First-principles data

Task: estimate the B3LYP-D4/C-PCM result for the third transition state in the aqueous oxidation of the Ge-Si bond of Ge(OH)3-SiH3 (a cluster model of SiGe) by peracetic acid with HF (3 further explicit waters, etchant at 1 mol/L, its parts already together, multistep oxidation; at this point: H transfer).
Answer: Ge–Si(leaving group) distance 2.449 Å and imaginary frequency magnitude 560 cm⁻¹

Task: estimate the B3LYP-D4/C-PCM result for the third transition state for Ge–Si bond cleavage in Ge(SiH3)(OH)F-SiH3 (SiGe cluster model) by HF in water (3 further explicit waters, etchant at 1 mol/L, associative path; at this point: 2 H transfers).
Answer: Ge–Si(leaving group) distance 4.018 Å and imaginary frequency magnitude 509 cm⁻¹

Task: estimate the B3LYP-D4/C-PCM result for the third intermediate in the aqueous oxidation of the Ge-Si bond of Ge(SiH3)(OH)2-SiH3 (a cluster model of SiGe) by H2O2 (no further explicit waters, etchant at 1 mol/L, multistep oxidation; at this point: with the bond broken and nothing in its place).
Answer: Ge–Si(leaving group) distance 5.171 Å

Task: estimate the B3LYP-D4/C-PCM result for intermediate 2 for NH3-aided hydrolysis of the Ge–Si bond of GeH(OH)2–SiH3, a cluster model of SiGe, in water (3 further explicit waters, etchant at 1 mol/L, associative path; at this point: with the bond broken and a new group on the center).
Answer: Ge–Si(leaving group) distance 4.280 Å